When H2O adsorbed on a full inhibitor layer of pivalic acid (bound by tBuCOOH → C5H9O2* + ½ H2; 3.4 per nm²) on clean copper (111) surface (1.48 nm² cell) is calculated with transition-state theory on rev-vdW-DF2//r2SCAN+rVV10 (remark: r2SCAN+rVV10 missed its lab check on layers' densities and losses), the activation energy of non-dissociative desorption at 250 °C (Arrhenius) is 0.88 eV, the log10 of the rate coefficient for molecular desorption in s⁻¹ at 150 °C is 6.3, the log10 of the rate coefficient for molecular desorption in s⁻¹ at 250 °C is 8.3, the log10 of the rate coefficient for molecular desorption in s⁻¹ at 350 °C is 9.6 and the log10 of the rate coefficient for molecular desorption in s⁻¹ at 450 °C is 10.6.

When the third transition state in the aqueous cleavage of the Si-Ge bond of SiH2(OH)-GeH3 (a cluster model of SiGe) by water (3 further explicit waters, in pure water, associative path; at this point: 2 H transfers) is calculated with ωB97M-V/SMD//B3LYP-D4, the intrinsic atomic orbital partial charge on the central silicon atom is 1.36 e and the charge of the departing Ge atom in the intrinsic atomic orbital basis is -0.12 e.

When an O vacancy with added H near the interface of amorphous Al2O3 on amorphous SiO2 (1.2 Å into the amorphous Al2O3 from interface 1) is calculated with r²SCAN (remark: one site in one model; not checked against measurements), the dissociation energy for release of a free H atom, defect charge q = +1 in both initial and final states is 3.75 eV, the dissociation energy for release of a free H atom, defect charge q = 0 in both initial and final states is 2.25 eV and the energy gain on capture of a free H atom (positive if bound), Fermi level at the a-Al2O3 conduction band minimum is 3.79 eV.

We ran r²SCAN on CoSi2 (space group Fm-3m, No. 225) (fluorite-type structure, in compression along [110], other stresses relaxed) and found that its tensile modulus at low strain is 219 GPa.

When the exchange reaction WO2Cl2(g) + Zn(C2H5)2(g) → WO2(C2H5)Cl(g) + Zn(C2H5)Cl(g) is calculated with PW6B95-D3(BJ)//ωB97X-D3(BJ) (remark: not checked against measurements), the enthalpy of the singlet transition state relative to the separated reactants at 298 K is -8.7 kJ mol⁻¹.

We ran PBE0-D3(BJ)//ωB97X-D3(BJ) on the gas-phase dissociative electron attachment e⁻ + InMe2(vinyl) → InMe(vinyl)⁻ + CH3 (remark: not checked against measurements) and found that its thermochemical onset at 0 K is 1.31 eV.

We ran RPBE//rev-vdW-DF2 on the elementary step RhI3* → RhI2* + I* on the Si-terminated (011) surface of MnP-type RhSi (axes b < a < c) and found that its activation energy from the adsorbed reactant is 0.25 eV and its E_TS − E(gas-phase reactant) is -3.24 eV.

When N2* → 2 N* on Si-precovered Mo(110) (16.9 Si/nm²) (1.12 nm² cell) is calculated with r2SCAN+rVV10//rev-vdW-DF2 (remark: the same calculation in rev-vdW-DF2 missed its lab check on clean surfaces' barriers; the barrier may be too high, as the path starts above the reactants' lowest state; a lower path, on which other bonds change too, may exist; it binds differently on the clean surface), the change in apparent activation energy relative to the clean surface, both measured from the gas phase is 2.41 eV.

We ran LDA on rescaled PBEsol geometries on the square-microfaceted, densely packed step (type A) on the (111) surface, terminated by N atoms, of TiN (space group Fm-3m, No. 225) (unreconstructed, one layer high, from the vicinal (112) surface with terraces 6.9 Å wide, second lowest-energy edge termination in PBEsol at midway chemical potentials, whose least coordinated atom is Ti with 3 neighbours, with 1.3 fewer N atoms per period than the crystal and its terraces would have) (remark: the same calculation in r2SCAN+rVV10 missed its lab check; the unreconstructed terrace may be unstable against steps) and found that its step-edge formation energy per repeat (Δμ at the centre of the window between the elemental limits) is -640 meV, its formation energy per unit length of step edge (chemical potentials centered between the pure-element bounds) is -216.3 meV/Å, its step formation energy per period in the Ti-rich limit (μ_Ti of pure Ti) is -3544 meV and its step formation energy per period in the N-rich limit (μ_N of pure N) is 2265 meV.

We ran ωB97M-V//ωB97X-D3(BJ) on gaseous Nb(NH2)3 (name: triamidoniobium) and found that its energy change of the cation on relaxation from the neutral geometry is -0.77 eV.

When an In atom (neighbours O at 2.12, 2.12, 2.15 and 2.36 Å; nearest metal Zn at 2.91 Å; 1.93 Å from the defect) with the most spin in its sphere at an O vacancy (charge +1; the missing O was bonded to 1 In and 3 Zn; nearest metals In at 1.9 Å, Zn at 2.0 Å, Zn at 2.1 Å, Zn at 2.3 Å and Zn at 3.4 Å) in a-InZnO (In:Zn = 1:3) is calculated with LAK on r2SCAN geometries (remark: a learned potential made the glass; it may ionize in a larger cell; this form is never the stable one in HSE06), the s-projected atomic spin population (PAW sphere) is 0.112 electrons, the spin-up minus spin-down p occupancy of the atom's PAW sphere is 0.083 electrons and the d spin density integrated over the atom's PAW sphere is 0.000 electrons.

When the gas-phase dissociation Mo(NtBu)2Me → Mo(NtBu)Me + NtBu is calculated with ωB97M-V//ωB97X-D3(BJ) (remark: not checked against measurements; the double hybrid and the other functionals disagree), the bond strength (BDE, 0 K) is 4.65 eV.

We ran r2SCAN ΔSCF on HSE06 geometries on an O atom (bonded to 2 Si at 1.63 Å with an angle of 128°; 5.2 Å into the amorphous SiO2 from the interface at the Si face (0001) of 4H-SiC) in a stack of SiO2 on the {0001} faces of 4H-SiC (structural model 2) (remark: atoms' shifts narrowly missed their lab check; one small model of the interface) and found that its O 1s chemical shift from the average binding energy in the bulk-like region of the amorphous SiO2 is 0.26 eV.

When the reaction CH4* → CH3* + H* on Al-terminated θ-CuAl2(001) precovered with 8.2 CH3 per nm² (1.46 nm² cell) is calculated with rev-vdW-DF2 (remark: this method missed its lab check on clean surfaces' barriers; the surface itself rearranges), the activation energy from the adsorbed reactant is 2.51 eV, the E_TS − E(gas-phase reactant) is 2.38 eV and the change in apparent activation energy relative to the clean surface, both measured from the gas phase is 1.07 eV.

When gaseous ZrCl(NMe2)2⁻ (singlet, anion of: chlorobis(dimethylamido)zirconium) is calculated with ωB97X-D3(BJ), the r(Zr-Cl) is 2.429 Å, the r(Zr-N) (center to ligand) is 2.064 Å, the θ_min(Cl–Zr–N) is 121 °, the largest Cl–Zr–N bond angle is 127 ° and the N–Zr–N angle is 111 °.

We ran rev-vdW-DF2 on a parallel bilayer of MoS2 sliding from AbA BcB to AbA CaC stacking (under a vertical pressure of 0.5 GPa, sites lettered from the bottom, anions in capitals) (remark: not checked against measurements; sensitive to the choice of valence shells) and found that its energy barrier to lateral sliding of the layers is 19.35 meV per unit cell, its interlayer slip barrier per unit interface area is 2.233 meV/Å^2 and its maximum shear stress along the interlayer sliding path is 619 MPa.

We ran PBEsol on r2SCAN+rVV10 geometries on substitutional gadolinium at the Hf site in the 180° polarization domain wall lying on (010) in Pca2_1 Hf0.5Zr0.5O2 (with the tetragonal pattern kept and the polar layers in register, cations ordered in planes that alternate along c, charge -1, defect at (0, 0, 0) of the non-polar parent's cell, one defect per 53 Å² of wall) (remark: not checked against measurements; uncorrected for its images' field, which can attract the wall) and found that its absolute energy difference between the two domains is 0.000 eV.

When the gas-phase reaction Al(CH3CH(CH3)O)(CH3)2 + Si(OH)(OSiH3)3 → Al(OSi(OSiH3)3)(CH3CH(CH3)O)(CH3) + CH4 (second reactant: a molecular model of a lone silanol; surface modeled: silica) is calculated with PBE0-D3(BJ)//ωB97X-D3(BJ) (remark: not checked against measurements), the enthalpy of the singlet transition state relative to the separated reactants at 298 K is -48.1 kJ mol⁻¹.

We ran RPBE//r2SCAN+rVV10 on the reaction SiH4(g) → SiH3* + H* (dissociative adsorption; SiH3 goes to the Ga adatom and H to the Ga rest atom) at an adatom and the nearest rest atom (bare Ga and bare Ga) on clean GaN(0001)-2×2 with Ga adatoms (1.05 nm² cell) (remark: r2SCAN+rVV10 missed its lab check on barriers; other bonds change too) and found that its activation barrier from the adsorbed state is 0.29 eV, its apparent barrier referenced to separated reactants is 0.40 eV and its overall barrier height, largest energy difference between any state and a later, higher one is 0.40 eV.

When an O atom (bonded to 4 Zn; 2.70 Å from the defect) at an O vacancy holding one H (charge +1; as H on metal; the missing O was bonded to 2 In and 1 Zn; nearest metals In at 2.1 Å, Zn at 2.5 Å, In at 2.6 Å, Zn at 2.9 Å and Zn at 3.7 Å) in amorphous InGaZnO4 with a low mass density of 4.75 g cm⁻³ is calculated with HSE06 on r2SCAN geometries (remark: such values missed their lab check; a learned potential made the glass), the NQCC C_Q for ¹⁷O is 2.35 MHz.

We ran r2SCAN-D4//ωB97X-D3(BJ) on gaseous Fe(acac) (name: (acetylacetonato)iron) (remark: not checked against measurements; a ground state's spin is unsure; not a one-electron transition, so may not be a spectrum's first strong band) and found that its vertical electron affinity (VEA) is 0.88 eV.

When the dissociation of adsorbed Ta(CH3O)4 into adsorbed Ta(CH3O)3 and CH3O on the Si-terminated TaSi2(10-12) surface is calculated with harmonic transition-state theory on rev-vdW-DF2 (remark: this method missed its lab check on barriers), the log10 of the forward rate constant in s⁻¹ at 200 °C is 4.0, the log10 of the forward rate constant in s⁻¹ at 300 °C is 5.3 and the log10 of the forward rate constant in s⁻¹ at 400 °C is 6.1.

When gaseous CoH2Cl (name: chlorodihydridocobalt) is calculated with ωB97X-D3(BJ) (remark: a ground state's spin is unsure; a species has a lower, rearranged form), the r(Co-H) (center to ligand) is 1.419 Å, the r(Co-Cl) is 2.048 Å, the angle subtended at Co by Cl and H is 103 ° and the H–Co–H angle is 80 °.

When an O atom (bonded to 2 In and 2 Zn; 3.89 Å from the defect) at interstitial H (charge +1; as a hydroxyl; nearest metals Zn at 2.5 Å, Zn at 2.6 Å, Zn at 2.6 Å, Zn at 2.7 Å and Zn at 2.7 Å) in amorphous In-Zn oxide (In:Zn = 1:1) is calculated with r²SCAN (remark: such values missed their lab check; a learned potential made the glass; the structure isn't a minimum in HSE06; includes a lasting rearrangement of the glass), the NQCC C_Q for ¹⁷O is 1.74 MHz and the EFG asymmetry parameter η is 0.58.